ScZr2Al [P4/mmm]; HSE12; calculated band gap: 0.00 eV
phase III KNO3; WC; calculated smallest direct gap: 3.047 eV